Calculated properties

Task: estimate the r²SCAN+SOC result for BeCuGaS₃ in Cm.
Answer: calculated band gap 1.72 eV

Q: What does r²SCAN+SOC give for ordered PbSnSe₀.₅Te₁.₅ in R3m ((0001) in-plane biaxial strain of -1%)?
A: The volume is 32.4 Å³/atom.

Q: What does PBEsol give for TaPt₂ in Immm?
A: The density of states within about 0.2 eV of the Fermi level is 0.503 states/eV per atom, the mean Fermi velocity is 6.282 10⁵ m/s, the shear modulus (Hill average) is 122.4 GPa, the Young's modulus (Hill average) is 321.2 GPa, the Poisson's ratio (Hill average) is 0.312 and the longitudinal speed of sound in a polycrystal is 4.693 km/s.

Task: estimate the HSE06 result for Sc4PSe3 in Pm-3m (-2% biaxial strain in the (111) plane).
Answer: calculated band gap 0.00 eV

Q: What does PBEsol give for Pb2Nb2O7 in Cmc21?
A: The bulk modulus is 87 GPa.

Q: What does r²SCAN give for Na₃Ag₂AuF₆ in C2/m ((001) in-plane biaxial strain of -0.8%)?
A: The volume is 14.7 Å³/atom.

Q: What does PBEsol give for ordered Cs₂PtSTe₀.₅Se₀.₅ in Cm?
A: The lowest optical phonon at the zone centre (negative if imaginary) is 34.96 cm⁻¹.

Task: estimate the r²SCAN result for RuNi₂Al₃ in P4/mmm.
Answer: density of states within about 0.4 eV of the Fermi level 0.365 states/eV per atom

Q: What does MACE-MPA-0 (machine-learned potential) give for ordered BaSi₀.₅Ge₀.₅O₃ in P2₁?
A: The volume is 17.3 Å³/atom.

Task: estimate the r²SCAN+rVV10 result for ordered Sb₂Te₁.₂₅S₁.₇₅ in Pm.
Answer: energy of formation -0.23 eV/atom

Experiment gives CdO (Fm-3m) an optical gap of 2.3 eV (undoped).
Task: estimate the HSE03 result for cadmium oxide in P6₃mc.
Answer: calculated band gap 0.80 eV

Task: estimate the sX-LDA result for SrPb₂Bi in P4/mmm.
Answer: mean Fermi velocity 6.404 10⁵ m/s